PBE predicts that K2BiIO6 (Fm-3m) has a total magnetic moment per atom of 0.0 Bohr magnetons per atom.
PBE gives ThPtAs (#194) a total magnetic moment per atom of 0.0 Bohr magnetons per atom.